Task: estimate the PBEsol result for MnFe2B4 (Immm, #71).
Answer: max. current spin polarization P_max over all directions (e–ph scattering only) 0.00 %, magnitude of the mean spin polarization P of the phonon-limited conductivity 0.00 % and minimum eigenvalue of the electron-phonon resistivity tensor ρe-ph at 300 K 61.09 μΩ-cm